Task: estimate the DFT (r2SCAN) result for RhPt3B2 (Pm).
Answer: average Bader volume per Rh atom 14.7 Å3, average Bader volume per Pt atom 16.8 Å3 and average Bader volume per B atom 5.7 Å3